Computed values

## trigonal HfV$_3$Ga$_2$C$_2$ (space group No. 156), using the HfV$_3$Al$_2$C$_2$ cell parameters
LDA results
density of states within about 0.2 eV of the Fermi level: 0.501 states/eV per atom